First-principles data

When a neutral Ni vacancy in MnNiP (space group P-62m) (27-atom cell) is calculated with WC, the electronic density of states near the Fermi level (within about 0.4 eV) is 0.656 states/eV per atom, the spin polarisation near the Fermi level is -44.83 %, the cell spin magnetic moment is 20.46 μ_B and the maximum site-projected spin moment is 2.541 μ_B.

We ran PBEsol on the (010) Ta3WMo2 surface (space group #38) (t_film = 9.6 Å) and found that its electronic density of states near the Fermi level (within about 0.2 eV) is 1.059 states/eV per atom.

When an Al dopant on a Sn site (AlSn) (next to 3 S and 3 Se) in TiSn2S4Se2 (space group #156) (Al doping level: 12.5%) is calculated with LDA (remark: doubtful), the cell spin magnetic moment is 0.000 μ_B and the maximum site-projected spin moment is 0.000 μ_B.

When the (010) ordered Sb2Se1.5Te1.5 surface (space group #12) (t_film = 4.1 Å) is calculated with WC, the EA is 3.3 eV.

When the (100) BAlN2 surface (space group #31) (t_film = 12.7 Å) is calculated with PBEsol, the IP is 5.1 eV.

When the (100) theta-Al2O3 surface (t_film = 17.4 Å) is calculated with revPBE (remark: doubtful: it includes the strain energy of another functional's geometry), the E_surf is 0.5 J m-2. In the lab, Al2O3 (phase not stated) shows a mean surface energy of 0.905 J/m² (polycrystal).

We ran PBEsol on the (110) surface of TiCoNiAl (space group P4mm) (6.2 Å film) and found that its WF is 4.5 eV.

We ran PBE on In3AsSb2 (space group Imm2) and found that its mean atomic volume is 34 Å³/atom.

When HfNi2Si2 (space group I4/mmm) (under -1.6% of biaxial strain in the (001) plane) is calculated with BLYP, the electronic density of states near the Fermi level (within about 0.4 eV) is 0.548 states/eV per atom.

When a Cd dopant on a Zn site (CdZn) in C15 ZrZn2 (space group #227) (sublattice concentration 1/16) is calculated with r²SCAN (remark: doubtful), the electronic density of states near the Fermi level (within about 0.4 eV) is 0.924 states/eV per atom.

When a Cl dopant on an O site (ClO) (4-fold site) in KNaTa2O6 (space group #123) (sublattice concentration 1/24) is calculated with PBEsol, the substitution energy is 3.7 eV.

When the (001) surface of PtCo2Si6 (space group Immm) (11.4 Å film) is calculated with PBE (remark: doubtful: it includes the strain energy of another functional's geometry), the E_surf is 1.8 J m-2.